Computed values

crystal; space group; functional; wavenumber of the most intense infrared band [cm⁻¹]; intensity of the strongest infrared line [km/mol]; sum of infrared (IR) band intensities [km/mol]; highest LO frequency of the IR-active modes [cm⁻¹]
tetragonal Ag2InAlTe4; I-4; r2SCAN+rVV10 and r2SCAN; 304; 531; 1259; 315
triclinic Ag2Cu(NO3)4; P-1; r2SCAN and HSE06; 1284; 1337; 8949; 1535